additional C atom in a-Ru80P20, averaged over amorphous models, bottleneck saddle of the minimum-barrier percolation path by r2SCAN (remark: a learned potential made the glass) => shortest C–host distance 1.88 angstrom, number of nearest neighbours of C 4.7